formula & case & theory & remark & As–Ga bond length [Å] & bond length between surface As and adsorbate F [Å] & bond length between surface As and adsorbate Cl [Å] \\
\hline
bare GaAs(110) & surface As atom (bonded to Ga, and to F and Cl of the adsorbate; 2.0 Å above the adsorbate-free surface's top heavy atom) beside reacted ClF3 (split into Cl (on As), F (on As) and 2 × F (on Ga)), coverage 0.74 per nm² & r2SCAN+rVV10 & other products may be lower & 2.49 & 1.78 & 2.22 \\